Crystal	Symmetry	Theory	Result
In1 N4 Sc1 Y2	Pmm2	PET-OMat-S (machine-learned potential)	Voigt–Reuss–Hill shear modulus 93.78 GPa; Hill-averaged Young's modulus 236.1 GPa; Hill-averaged Poisson ratio 0.259; aggregate compressional wave velocity VP 6.911 km s⁻¹; transverse sound velocity vt of the polycrystalline aggregate 3.942 km s⁻¹; elastic Debye temperature θD 547.2 K
Co1 Fe6 W1	Fmmm	r2SCAN meta-GGA	magnetization M 1.8 μ_B/atom